First-principles data

## LiSr₃TaO₆ (R-3c), holes
r2SCAN+SOC results
Seebeck coefficient at 900 K (doping 1e+18 per cm³): 850 μV/K
Seebeck coefficient at 900 K (doping 1e+19 per cm³): 652 μV/K
Seebeck coefficient at 900 K (doping 1e+20 per cm³): 453 μV/K
Seebeck coefficient at 900 K (doping 1e+21 per cm³): 257 μV/K

## La₂Bi₄O₉ (C2), electron carriers
r2SCAN+SOC results
Seebeck coefficient at 900 K (doping 1e+18 per cm³): -728 μV/K
Seebeck coefficient at 900 K (doping 1e+19 per cm³): -530 μV/K
Seebeck coefficient at 900 K (doping 1e+20 per cm³): -332 μV/K
Seebeck coefficient at 900 K (doping 1e+21 per cm³): -135 μV/K

## low clinoenstatite MgSiO₃, holes
HSE06+SOC results
remark: The holes are so heavy that they may hop rather than move in bands, which the calculation assumes
Seebeck coefficient at 900 K (doping 1e+18 per cm³): 802 μV/K
Seebeck coefficient at 900 K (doping 1e+19 per cm³): 604 μV/K
Seebeck coefficient at 900 K (doping 1e+20 per cm³): 406 μV/K
Seebeck coefficient at 900 K (doping 1e+21 per cm³): 207 μV/K

## Ag₂BeGeO₄ (I-4), electron carriers
r2SCAN+SOC results
remark: The undoped crystal's own electrons and holes change the coefficient by 10 μV/K or more up to 10¹⁸ per cm³ at 900 K, and the second set's often at heavier doping and lower temperature too. Those values hang on the gap, and on giving electrons and holes the same relaxation time. r2SCAN usually makes a gap too narrow. HSE06 gives these bands a gap of 2.16 eV
Seebeck coefficient at 900 K (doping 1e+18 per cm³): -461 μV/K
Seebeck coefficient at 900 K (doping 1e+19 per cm³): -302 μV/K
Seebeck coefficient at 900 K (doping 1e+20 per cm³): -129 μV/K

## ThZr₂F₁₂ (C2/m), holes
HSE06+SOC results
remark: The holes are so heavy that they may hop rather than move in bands, which the calculation assumes
Seebeck coefficient at 900 K (doping 1e+18 per cm³): 855 μV/K
Seebeck coefficient at 900 K (doping 1e+19 per cm³): 657 μV/K
Seebeck coefficient at 900 K (doping 1e+20 per cm³): 458 μV/K
Seebeck coefficient at 900 K (doping 1e+21 per cm³): 257 μV/K

## YPSe₂S₂ (P-1), electron carriers
HSE06+SOC results
Seebeck coefficient at 900 K (doping 1e+18 per cm³): -686 μV/K
Seebeck coefficient at 900 K (doping 1e+19 per cm³): -488 μV/K
Seebeck coefficient at 900 K (doping 1e+20 per cm³): -292 μV/K
Seebeck coefficient at 900 K (doping 1e+21 per cm³): -115 μV/K

## Zn2SiO4 (I-42m), holes
r2SCAN+SOC results
Seebeck coefficient at 900 K (doping 1e+18 per cm³): 811 μV/K
Seebeck coefficient at 900 K (doping 1e+19 per cm³): 613 μV/K
Seebeck coefficient at 900 K (doping 1e+20 per cm³): 416 μV/K
Seebeck coefficient at 900 K (doping 1e+21 per cm³): 228 μV/K

## BaSrMgBi₂ (Cmc2₁), electron carriers
r2SCAN+SOC results
remark: The undoped crystal's own electrons and holes change the coefficient by 10 μV/K or more up to 10¹⁹ per cm³ at 600 K and up to 10¹⁹ at 900 K, and the second set's often at heavier doping and lower temperature too. Those values hang on the gap, and on giving electrons and holes the same relaxation time. r2SCAN usually makes a gap too narrow. HSE06 gives these bands a gap of 0.32 eV
Seebeck coefficient at 900 K (doping 1e+18 per cm³): -56 μV/K
Seebeck coefficient at 900 K (doping 1e+19 per cm³): -197 μV/K
Seebeck coefficient at 900 K (doping 1e+20 per cm³): -156 μV/K

## C2H4AgN5O5 (Cc), electrons
r2SCAN+SOC results
remark: The electrons are so heavy that they may hop rather than move in bands, which the calculation assumes
Seebeck coefficient at 900 K (doping 1e+18 per cm³): -834 μV/K
Seebeck coefficient at 900 K (doping 1e+19 per cm³): -636 μV/K
Seebeck coefficient at 900 K (doping 1e+20 per cm³): -437 μV/K
Seebeck coefficient at 900 K (doping 1e+21 per cm³): -236 μV/K

## CaTaO2N (Pmc21), electrons
HSE06+SOC results
Seebeck coefficient at 900 K (doping 1e+18 per cm³): -689 μV/K
Seebeck coefficient at 900 K (doping 1e+19 per cm³): -492 μV/K
Seebeck coefficient at 900 K (doping 1e+20 per cm³): -306 μV/K
Seebeck coefficient at 900 K (doping 1e+21 per cm³): -155 μV/K

## PbSb2O6-type SrSb2O6 (P-31m), electrons
HSE06+SOC results
Seebeck coefficient at 900 K (doping 1e+18 per cm³): -526 μV/K
Seebeck coefficient at 900 K (doping 1e+19 per cm³): -330 μV/K
Seebeck coefficient at 900 K (doping 1e+20 per cm³): -150 μV/K

## MgZnSe₂ (Pmn2₁), holes
HSE06+SOC results
Seebeck coefficient at 900 K (doping 1e+18 per cm³): 700 μV/K
Seebeck coefficient at 900 K (doping 1e+19 per cm³): 502 μV/K
Seebeck coefficient at 900 K (doping 1e+20 per cm³): 308 μV/K
Seebeck coefficient at 900 K (doping 1e+21 per cm³): 138 μV/K

## YNbRh₂Sb₂ (Pmn2₁), holes
HSE06+SOC results
Seebeck coefficient at 900 K (doping 1e+18 per cm³): 616 μV/K
Seebeck coefficient at 900 K (doping 1e+19 per cm³): 470 μV/K
Seebeck coefficient at 900 K (doping 1e+20 per cm³): 280 μV/K
Seebeck coefficient at 900 K (doping 1e+21 per cm³): 138 μV/K

## SrSnS₂ (P2₁/c), electron carriers
r2SCAN+SOC results
Seebeck coefficient at 900 K (doping 1e+18 per cm³): -631 μV/K
Seebeck coefficient at 900 K (doping 1e+19 per cm³): -433 μV/K
Seebeck coefficient at 900 K (doping 1e+20 per cm³): -243 μV/K
Seebeck coefficient at 900 K (doping 1e+21 per cm³): -96 μV/K

## SnGe₂F₆ (C2/c), electron carriers
HSE06+SOC results
Seebeck coefficient at 900 K (doping 1e+18 per cm³): -706 μV/K
Seebeck coefficient at 900 K (doping 1e+19 per cm³): -508 μV/K
Seebeck coefficient at 900 K (doping 1e+20 per cm³): -312 μV/K
Seebeck coefficient at 900 K (doping 1e+21 per cm³): -132 μV/K

## C10H12CdN4O4 (P-1), holes
HSE06+SOC results
remark: The holes are so heavy that they may hop rather than move in bands, which the calculation assumes
Seebeck coefficient at 900 K (doping 1e+18 per cm³): 758 μV/K
Seebeck coefficient at 900 K (doping 1e+19 per cm³): 560 μV/K
Seebeck coefficient at 900 K (doping 1e+20 per cm³): 360 μV/K
Seebeck coefficient at 900 K (doping 1e+21 per cm³): 150 μV/K

## AgIn2AsS2 (I-4m2), holes
r2SCAN+SOC results
remark: The undoped crystal's own electrons and holes change the coefficient by 10 μV/K or more up to 10¹⁹ per cm³ at 600 K and up to 10²⁰ at 900 K, and the second set's often at heavier doping and lower temperature too. Those values, of which some even have their sign reversed, hang on the gap, and on giving electrons and holes the same relaxation time. r2SCAN usually makes a gap too narrow. HSE06 gives these bands a gap of 0.77 eV
Seebeck coefficient at 900 K (doping 1e+18 per cm³): -105 μV/K
Seebeck coefficient at 900 K (doping 1e+19 per cm³): 50 μV/K
Seebeck coefficient at 900 K (doping 1e+20 per cm³): 298 μV/K
Seebeck coefficient at 900 K (doping 1e+21 per cm³): 146 μV/K

## LuTe3 (Cmcm), holes
r2SCAN+SOC results
remark: The undoped crystal's own electrons and holes change the coefficient by 10 μV/K or more up to 10²⁰ per cm³ at 300 K, up to 10²¹ at 600 K and up to 10²¹ at 900 K, and the second set's often at heavier doping and lower temperature too. Those values, of which some even have their sign reversed, hang on the overlap, and on giving electrons and holes the same relaxation time. r2SCAN can close a real gap
Seebeck coefficient at 900 K (doping 1e+18 per cm³): -10 μV/K
Seebeck coefficient at 900 K (doping 1e+19 per cm³): -10 μV/K
Seebeck coefficient at 900 K (doping 1e+20 per cm³): -10 μV/K
Seebeck coefficient at 900 K (doping 1e+21 per cm³): -13 μV/K

## KSCN (Pbcm), holes
r2SCAN+SOC results
Seebeck coefficient at 900 K (doping 1e+18 per cm³): 757 μV/K
Seebeck coefficient at 900 K (doping 1e+19 per cm³): 558 μV/K
Seebeck coefficient at 900 K (doping 1e+20 per cm³): 361 μV/K
Seebeck coefficient at 900 K (doping 1e+21 per cm³): 168 μV/K

## BaAgScS3 (P21/m), holes
r2SCAN+SOC results
remark: The undoped crystal's own electrons and holes change the coefficient by 10 μV/K or more up to 10¹⁸ per cm³ at 900 K, and the second set's often at heavier doping and lower temperature too. Those values hang on the gap, and on giving electrons and holes the same relaxation time. r2SCAN usually makes a gap too narrow. HSE06 gives these bands a gap of 1.66 eV
Seebeck coefficient at 900 K (doping 1e+18 per cm³): 575 μV/K
Seebeck coefficient at 900 K (doping 1e+19 per cm³): 459 μV/K
Seebeck coefficient at 900 K (doping 1e+20 per cm³): 265 μV/K
Seebeck coefficient at 900 K (doping 1e+21 per cm³): 84 μV/K

## ScInS2 (R-3m), electrons
HSE06+SOC results
Seebeck coefficient at 900 K (doping 1e+18 per cm³): -350 μV/K
Seebeck coefficient at 900 K (doping 1e+19 per cm³): -486 μV/K
Seebeck coefficient at 900 K (doping 1e+20 per cm³): -297 μV/K
Seebeck coefficient at 900 K (doping 1e+21 per cm³): -124 μV/K

## NaCdSb (Pnma), electrons
HSE06+SOC results
Seebeck coefficient at 900 K (doping 1e+18 per cm³): -251 μV/K
Seebeck coefficient at 900 K (doping 1e+19 per cm³): -325 μV/K
Seebeck coefficient at 900 K (doping 1e+20 per cm³): -186 μV/K
Seebeck coefficient at 900 K (doping 1e+21 per cm³): -92 μV/K

## Sr₃P₁₄ (P2₁/c), holes
HSE06+SOC results
Seebeck coefficient at 900 K (doping 1e+18 per cm³): 788 μV/K
Seebeck coefficient at 900 K (doping 1e+19 per cm³): 590 μV/K
Seebeck coefficient at 900 K (doping 1e+20 per cm³): 391 μV/K
Seebeck coefficient at 900 K (doping 1e+21 per cm³): 194 μV/K

## KAgSe (P4/nmm), electron carriers
r2SCAN+SOC results
remark: The undoped crystal's own electrons and holes change the coefficient by 10 μV/K or more up to 10¹⁸ per cm³ at 900 K, and the second set's often at heavier doping and lower temperature too. Those values hang on the gap, and on giving electrons and holes the same relaxation time. r2SCAN usually makes a gap too narrow. HSE06 gives these bands a gap of 1.34 eV
Seebeck coefficient at 900 K (doping 1e+18 per cm³): -421 μV/K
Seebeck coefficient at 900 K (doping 1e+19 per cm³): -244 μV/K
Seebeck coefficient at 900 K (doping 1e+20 per cm³): -94 μV/K